| Formula | Symmetry | experiment | Functional | Remark | Result |
|---|---|---|---|---|---|
| Ca2PtSe | R-3m | - | PET-OMat-S+D3(BJ) (machine-learned potential) | - | Voigt–Reuss–Hill shear modulus 29.23 GPa; Hill Young's modulus E$_H$ 73.92 GPa; single-crystal elastic constant C11 88.65 GPa; single-crystal elastic constant C12 29.89 GPa; single-crystal elastic constant C13 36.32 GPa; single-crystal elastic constant C33 88.76 GPa |
| Ti$_3$Mg$_2$ | No. 166 | - | EAM (force field) | - | Voigt–Reuss–Hill shear modulus 21.49 GPa; Hill Young's modulus E$_H$ 60.46 GPa; single-crystal elastic constant C11 171.3 GPa; single-crystal elastic constant C12 85.81 GPa; single-crystal elastic constant C13 63.36 GPa; single-crystal elastic constant C33 206.6 GPa |
| CsKAuBi | No. 40 | - | GGA-PBEsol | - | Voigt–Reuss–Hill shear modulus 5.16 GPa; Hill Young's modulus E$_H$ 13.83 GPa; highest zone-center phonon frequency of the computed cell 150.8 cm-1; energy relative to the composition-weighted average of Cs$_2$AuBi and K$_2$AuBi in their Cmcm forms 13.05 meV/atom; ν (Hill average) 0.340; longitudinal acoustic velocity (polycrystalline average) 1.854 km s⁻¹ |
| In$_5$GaAs$_2$Sb$_4$ | No. 8 | - | PET-MAD-S 1.6 (machine-learned potential) | - | Voigt–Reuss–Hill shear modulus 22.99 GPa; Hill Young's modulus E$_H$ 59.37 GPa; ν (Hill average) 0.291; estimated Vickers hardness (empirical correlation) 3.471 GPa; longitudinal acoustic velocity (polycrystalline average) 3.731 km s⁻¹; v$_t$ (polycrystal) 2.024 km s⁻¹ |
| NaGeAs | No. 160 | - | vdW-DF | - | Voigt–Reuss–Hill shear modulus 17.56 GPa; Hill Young's modulus E$_H$ 43.85 GPa; single-crystal elastic constant C11 71.42 GPa; single-crystal elastic constant C12 14.61 GPa; single-crystal elastic constant C13 14.08 GPa |
| K2NaAs | F-43m | - | MACE-MPA-0 (machine-learned potential) | - | Voigt–Reuss–Hill shear modulus 7.52 GPa; Hill Young's modulus E$_H$ 20.14 GPa; single-crystal elastic constant C11 27.70 GPa; single-crystal elastic constant C12 17.34 GPa; single-crystal elastic constant C44 9.66 GPa; ν (Hill average) 0.339 |
| Ga$_2$AlN$_2$Sb | No. 156 | - | MACE-MPA-0 (machine-learned potential) | doubtful: the cell is unstable against strain in DFT | Voigt–Reuss–Hill shear modulus 23.91 GPa; Hill Young's modulus E$_H$ 62.93 GPa; single-crystal elastic constant C11 160.6 GPa; single-crystal elastic constant C12 75.07 GPa; single-crystal elastic constant C13 10.14 GPa; single-crystal elastic constant C33 71.11 GPa |
| MnNi2Al3 | P4/mmm | - | HSE | doubtful | Voigt–Reuss–Hill shear modulus 76.15 GPa; Hill Young's modulus E$_H$ 189.6 GPa; single-crystal elastic constant C11 200.2 GPa; single-crystal elastic constant C12 78.74 GPa; single-crystal elastic constant C13 100.1 GPa; single-crystal elastic constant C33 159.8 GPa |
| Cs$_2$Sb$_2$SSe$_3$ | No. 1 | - | PET-OMAD-S (machine-learned potential) | - | Voigt–Reuss–Hill shear modulus 6.01 GPa; Hill Young's modulus E$_H$ 15.53 GPa; highest zone-center phonon frequency of the computed cell 316.5 cm-1; ν (Hill average) 0.293; longitudinal acoustic velocity (polycrystalline average) 2.215 km s⁻¹; v$_t$ (polycrystal) 1.198 km s⁻¹ |
| SrGeAs$_2$O$_8$ | No. 12 | - | CHGNet 0.3.0 (machine-learned potential) | - | Voigt–Reuss–Hill shear modulus 30.94 GPa; Hill Young's modulus E$_H$ 78.43 GPa; ν (Hill average) 0.267; longitudinal acoustic velocity (polycrystalline average) 4.718 km s⁻¹; v$_t$ (polycrystal) 2.659 km s⁻¹; elastic-constant Debye temperature T$_D$ 366.7 K |
| SrZnC$_2$O$_6$ | No. 148 | - | MACE-MPA-0 (machine-learned potential) | - | Voigt–Reuss–Hill shear modulus 28.56 GPa; Hill Young's modulus E$_H$ 76.86 GPa; single-crystal elastic constant C11 155.4 GPa; single-crystal elastic constant C12 75.86 GPa; single-crystal elastic constant C13 54.83 GPa; single-crystal elastic constant C33 95.92 GPa |
| SrMg$_5$ | No. 191 | - | MACE-MPA-0 (machine-learned potential) | - | Voigt–Reuss–Hill shear modulus 5.89 GPa; Hill Young's modulus E$_H$ 16.46 GPa; single-crystal elastic constant C11 54.65 GPa; single-crystal elastic constant C12 19.38 GPa; single-crystal elastic constant C13 17.54 GPa; single-crystal elastic constant C33 31.11 GPa |
| Ni$_4$NbWAl$_6$ | No. 12 | - | PET-OMat-S (machine-learned potential) | - | Voigt–Reuss–Hill shear modulus 74.46 GPa; Hill Young's modulus E$_H$ 192.2 GPa; ν (Hill average) 0.291; longitudinal acoustic velocity (polycrystalline average) 6.066 km s⁻¹; v$_t$ (polycrystal) 3.295 km s⁻¹; elastic-constant Debye temperature T$_D$ 458.7 K |
| ScZrRuRh | No. 99 | - | GGA-PBEsol | - | Voigt–Reuss–Hill shear modulus 69.71 GPa; Hill Young's modulus E$_H$ 184.0 GPa; single-crystal elastic constant C11 279.9 GPa; single-crystal elastic constant C12 120.7 GPa; single-crystal elastic constant C13 113.3 GPa; single-crystal elastic constant C33 277.1 GPa |
| Bi2In2SO5 | P1 | - | MACE-MPA-0 (machine-learned potential) | - | Voigt–Reuss–Hill shear modulus 30.22 GPa; Hill Young's modulus E$_H$ 80.55 GPa; highest zone-center phonon frequency of the computed cell 501.5 cm-1; energy relative to the composition-weighted average of BiInO$_3$ and BiInS$_3$ in their R$\bar{3}$ forms 29.36 meV/atom; ν (Hill average) 0.333; longitudinal acoustic velocity (polycrystalline average) 4.006 km s⁻¹ |
| Sr$_2$Ca$_2$Mg$_2$As$_3$P | No. 8 | - | PET-OMat-S+D3(BJ) (machine-learned potential) | - | Voigt–Reuss–Hill shear modulus 32.85 GPa; Hill Young's modulus E$_H$ 79.83 GPa; highest zone-center phonon frequency of the computed cell 308.1 cm-1; energy relative to the composition-weighted average of SrCaMgP$_2$ and SrCaMgAs$_2$ in their Cmc21 forms 0.823 meV/atom; ν (Hill average) 0.215; longitudinal acoustic velocity (polycrystalline average) 4.946 km s⁻¹ |
| AuInSe$_2$ | No. 1 | - | PET-OMAD-S (machine-learned potential) | - | Voigt–Reuss–Hill shear modulus 11.02 GPa; Hill Young's modulus E$_H$ 29.08 GPa; highest zone-center phonon frequency of the computed cell 232.5 cm-1; ν (Hill average) 0.319; longitudinal acoustic velocity (polycrystalline average) 2.334 km s⁻¹; v$_t$ (polycrystal) 1.203 km s⁻¹ |
| Ca$_4$La$_2$AlInO$_2$ | No. 139 | - | MACE-MPA-0 (machine-learned potential) | - | Voigt–Reuss–Hill shear modulus 37.76 GPa; Hill Young's modulus E$_H$ 92.65 GPa; highest zone-center phonon frequency of the computed cell 266.8 cm-1; ν (Hill average) 0.227; longitudinal acoustic velocity (polycrystalline average) 5.041 km s⁻¹; v$_t$ (polycrystal) 2.996 km s⁻¹ |
| SrMgCu$_2$Ge$_2$ | No. 164 | - | PET-OMAD-S (machine-learned potential) | - | Voigt–Reuss–Hill shear modulus 42.96 GPa; Hill Young's modulus E$_H$ 106.0 GPa; single-crystal elastic constant C11 153.6 GPa; single-crystal elastic constant C12 45.32 GPa; single-crystal elastic constant C13 28.28 GPa; single-crystal elastic constant C33 102.4 GPa |
| BaMgTe$_2$ | No. 62 | - | PET-OMAD-S (machine-learned potential) | - | Voigt–Reuss–Hill shear modulus 14.80 GPa; Hill Young's modulus E$_H$ 38.15 GPa; highest zone-center phonon frequency of the computed cell 278.4 cm-1; ν (Hill average) 0.289; longitudinal acoustic velocity (polycrystalline average) 3.203 km s⁻¹; v$_t$ (polycrystal) 1.745 km s⁻¹ |
| MgHg2Te3 | I-4m2 | - | SOGGA | - | Voigt–Reuss–Hill shear modulus 12.75 GPa; Hill Young's modulus E$_H$ 34.65 GPa; single-crystal elastic constant C11 63.83 GPa; single-crystal elastic constant C12 24.94 GPa; single-crystal elastic constant C13 35.48 GPa |
| Hf$_2$TiZrN$_4$ | No. 10 | - | MACE-MPA-0 (machine-learned potential) | - | Voigt–Reuss–Hill shear modulus 135.9 GPa; Hill Young's modulus E$_H$ 348.0 GPa; ν (Hill average) 0.281; longitudinal acoustic velocity (polycrystalline average) 6.652 km s⁻¹; v$_t$ (polycrystal) 3.673 km s⁻¹; elastic-constant Debye temperature T$_D$ 541.7 K |
| Hf$_3$BN | No. 160 | - | MACE-MPA-0 (machine-learned potential) | - | Voigt–Reuss–Hill shear modulus 63.43 GPa; Hill Young's modulus E$_H$ 164.8 GPa; single-crystal elastic constant C11 240.5 GPa; single-crystal elastic constant C12 79.16 GPa; single-crystal elastic constant C13 84.68 GPa; single-crystal elastic constant C33 254.8 GPa |
| ScAlO$_3$ | No. 26 | ScAlO3 (Pnma): transverse speed of sound = 4.86 km/s (polycrystal, bulk density 4.15 g/cm3); ScAlO3 (perovskite, Pnma): shear modulus = 140 GPa (isotropic aggregate value), longitudinal speed of sound = 10.08 km/s (isotropic aggregate value) | PET-OMat-S (machine-learned potential) | - | Voigt–Reuss–Hill shear modulus 84.13 GPa; Hill Young's modulus E$_H$ 219.5 GPa; ν (Hill average) 0.304; longitudinal acoustic velocity (polycrystalline average) 8.811 km s⁻¹; v$_t$ (polycrystal) 4.674 km s⁻¹; elastic-constant Debye temperature T$_D$ 713.8 K |
| Ca$_4$PBiCl$_2$ | No. 10 | - | SevenNet-0+D3(BJ) (machine-learned potential) | - | Voigt–Reuss–Hill shear modulus 17.07 GPa; Hill Young's modulus E$_H$ 44.88 GPa; highest zone-center phonon frequency of the computed cell 291.3 cm-1; ν (Hill average) 0.315; longitudinal acoustic velocity (polycrystalline average) 4.196 km s⁻¹; v$_t$ (polycrystal) 2.183 km s⁻¹ |
| V$_4$GaSn | No. 123 | - | SevenNet-l3i5 (machine-learned potential) | - | Voigt–Reuss–Hill shear modulus 50.34 GPa; Hill Young's modulus E$_H$ 137.2 GPa; single-crystal elastic constant C11 221.2 GPa; single-crystal elastic constant C12 154.7 GPa; single-crystal elastic constant C13 123.5 GPa; single-crystal elastic constant C33 253.8 GPa |
| LaYCu$_2$O$_2$Te$_2$ | No. 99 | - | MACE-MPA-0 (machine-learned potential) | - | Voigt–Reuss–Hill shear modulus 26.60 GPa; Hill Young's modulus E$_H$ 71.20 GPa; single-crystal elastic constant C11 139.4 GPa; single-crystal elastic constant C12 45.60 GPa; single-crystal elastic constant C13 52.51 GPa; single-crystal elastic constant C33 91.40 GPa |
| CsGeSbCl6 | P312 | - | GGA-PBEsol | - | Voigt–Reuss–Hill shear modulus 3.75 GPa; Hill Young's modulus E$_H$ 10.32 GPa; single-crystal elastic constant C11 22.61 GPa; single-crystal elastic constant C12 15.99 GPa; single-crystal elastic constant C13 10.02 GPa |
| ScZrIr$_2$ | No. 65 | - | MACE-MPA-0 (machine-learned potential) | doubtful: it relaxed to a cell whose proportions differ from the given one's by over 8% | Voigt–Reuss–Hill shear modulus 37.87 GPa; Hill Young's modulus E$_H$ 105.8 GPa; ν (Hill average) 0.397; longitudinal acoustic velocity (polycrystalline average) 4.239 km s⁻¹; v$_t$ (polycrystal) 1.754 km s⁻¹; elastic-constant Debye temperature T$_D$ 227.3 K |
| CaSnSe$_2$ | No. 123 | - | LDA | - | Voigt–Reuss–Hill shear modulus 31.27 GPa; Hill Young's modulus E$_H$ 79.77 GPa; single-crystal elastic constant C11 103.6 GPa; single-crystal elastic constant C12 56.10 GPa; single-crystal elastic constant C13 17.08 GPa; single-crystal elastic constant C33 145.4 GPa |
| BeCu$_2$GeS$_4$ | No. 121 | - | PET-OMAD-S (machine-learned potential) | - | Voigt–Reuss–Hill shear modulus 41.12 GPa; Hill Young's modulus E$_H$ 106.5 GPa; single-crystal elastic constant C11 117.2 GPa; single-crystal elastic constant C12 67.60 GPa; single-crystal elastic constant C13 70.32 GPa; single-crystal elastic constant C33 130.6 GPa |
| NiIn$_2$S$_4$ | No. 12 | - | r2SCAN+rVV10 | - | Voigt–Reuss–Hill shear modulus 20.21 GPa; Hill Young's modulus E$_H$ 52.00 GPa; highest zone-center phonon frequency of the computed cell 404.3 cm-1; maximum spin magnetic moment on a single atom 1.452 μ_B; ν (Hill average) 0.287 |